First-principles data

Task: estimate the r²SCAN result for Cs6NaSbTe in P-6.
Answer: density 3.21 g cm⁻³, ΔE vs. competing phases 36 meV/atom and cohesive energy 1.73 eV/atom

Task: estimate the r2SCAN+rVV10 result for Sn2IF3 in Cmcm.
Answer: density 5.30 g cm⁻³, ΔE vs. competing phases -6 meV/atom and cohesive energy 3.82 eV/atom

Task: estimate the r²SCAN result for TlTaF6 (thallium tantalum fluoride) in R-3.
Answer: density 6.37 g cm⁻³ and cohesive energy 5.12 eV/atom

Q: What does GGA-PBE give for Hf2ZrO6 (hafnium zirconium oxide) in P42/mnm?
A: The density is 7.77 g cm⁻³, the ΔE vs. competing phases is 35 meV/atom and the cohesive energy is 7.61 eV/atom.

Measurements on YFeO3 (perovskite, Pnma) find a density of 5.667 g/cm³ (from unit-cell volume).
Task: estimate the r2SCAN+U result for hexagonal YFeO3 in P63/mmc.
Answer: density 5.07 g cm⁻³ and ΔE vs. competing phases 42 meV/atom

Q: What does r2SCAN+rVV10 give for AlPS4 in P222?
A: The density is 2.04 g cm⁻³, the ΔE vs. competing phases is 23 meV/atom and the cohesive energy is 3.93 eV/atom.

Task: estimate the r²SCAN result for Ba7Gd2O10 in R-3m.
Answer: density 6.52 g cm⁻³, ΔE vs. competing phases 31 meV/atom and cohesive energy 5.66 eV/atom

Q: What does r²SCAN give for LiCuS (lithium copper sulfide) in P-1 (NSP calculation)?
A: The density is 3.23 g cm⁻³ and the cohesive energy is 3.61 eV/atom.

Task: estimate the r²SCAN result for VFe2Ru in F-43m.
Answer: density 8.65 g cm⁻³, ΔE vs. competing phases 30 meV/atom, cohesive energy 5.22 eV/atom and density of states at the Fermi level 0.36 per eV per atom

Q: What does r²SCAN give for Sr2LaFe3O9 (strontium lanthanum iron oxide) in P-3m1?
A: The density is 6.02 g cm⁻³, the ΔE vs. competing phases is -3 meV/atom and the cohesive energy is 5.60 eV/atom.

Task: estimate the r²SCAN result for RbAlO2 (rubidium aluminum oxide) in I-42d.
Answer: density 3.88 g cm⁻³, ΔE vs. competing phases -160 meV/atom and cohesive energy 5.29 eV/atom

Q: What does GGA-PBE give for Fe2NiP6 (iron nickel phosphide) in Pnnm?
A: The density is 5.01 g cm⁻³, the ΔE vs. competing phases is 15 meV/atom and the cohesive energy is 4.44 eV/atom.